Simulation summary

compound, method, remark, minimum activation energy for surface diffusion by hopping [eV]
one Ru adatom on 0.25 ML N/Cu(100), GGA-PBEsol, not checked against measurements; the added element's arrangement is assumed, 0.910